## Si-I, Zn interstitial, ground-state configuration in each charge state
HSE06 results
change in formation energy at a hydrostatic volume change of -1.5% (charge +1, Fermi level at the valence band top): 102 meV
change in formation energy at a hydrostatic volume change of +1.5% (charge +1, Fermi level at the valence band top): -99 meV
change in formation energy at -2% biaxial strain in the (001) plane (charge +1, Fermi level at the valence band top): 251 meV
change in formation energy at +2% biaxial strain in the (001) plane (charge +1, Fermi level at the valence band top): -16 meV
change in formation energy at -1% strain under uniaxial stress along [110] (charge +1, Fermi level at the valence band top): 111 meV
change in formation energy at +1% strain under uniaxial stress along [110] (charge +1, Fermi level at the valence band top): -3 meV

## InGaZnO4 (amorphous), O atom (bonded to 2 In and 1 Ga; to 3 In and 1 Ga without the defect; 3.82 Å from the defect) at interstitial H (charge -1; as a hydroxyl; nearest metals Ga at 2.2 Å, Ga at 2.5 Å, Ga at 2.7 Å, Zn at 2.8 Å and In at 3.0 Å)
r2SCAN results
remark: such values missed their lab check; a learned potential made the glass; metals trap two of the electrons, and in HSE06 such forms are almost never as stable as charge +1; includes a lasting rearrangement of the glass
quadrupole coupling C_Q of ¹⁷O: 5.37 MHz
field-gradient asymmetry η: 0.25

## gas-phase reaction SbH2(SiH3) → SbH2 + SiH3
ωB97M-V//PBE0-D3(BJ) results
bond dissociation enthalpy at 298 K: 242.8 kJ/mol
Gibbs energy of reaction at 298 K and 1 bar: 199 kJ/mol
Gibbs energy of reaction at 500 K and 1 bar: 170 kJ/mol
Gibbs energy of reaction at 700 K and 1 bar: 141 kJ/mol

## HfF4 on the clean Ta-terminated (0001) surface of θ-TaN, associative (non-dissociative) adsorption at 1.12 nm⁻²
vdW-DF2 results
remark: the surface is metastable, as it has a lower form; at best metastable, as a reacted form is lower in r2SCAN+rVV10
shortest bond from adsorbate Hf to surface Ta: 2.85 Å

## MoO2(O2)(OH)⁻ (aq), roughly trigonal bipyramidal, singlet, ligand bound by 2 O; ligand, in any protonation state: peroxide
ωB97M-V/SMD//B3LYP-D4 with 12 explicit outer waters results
total intrinsic atomic orbital charge on the outer waters: -0.22 e

## the reaction SiH3CH3* → CH3* + SiH3* on Cu(111)
optB88-vdW//rev-vdW-DF2 results
remark: the same calculation in rev-vdW-DF2 missed its lab check; a lower path, on which other bonds change too, may exist
activation barrier from the adsorbed reactant: 1.69 eV
energy of the transition state relative to the gas-phase reactant: 1.39 eV

## m-ZrO2, Sc–H defect pair (Sc_Zr–H_i), charge 0, C1 symmetry, local vibrational mode: the highest of 3, mainly a stretch of O-H
PBEsol at r2SCAN's lattice results
remark: rough, as the stretch pulls hard on its neighbours
harmonic wavenumber: 3103 cm-1

## Ru(0001), with a quarter layer of O in hcp hollows (2×2), intact adsorbed CoCp(CO)2, coverage 0.99 per nm²
r2SCAN on r2SCAN+rVV10 geometries results
work function with the adsorbate: 4.35 eV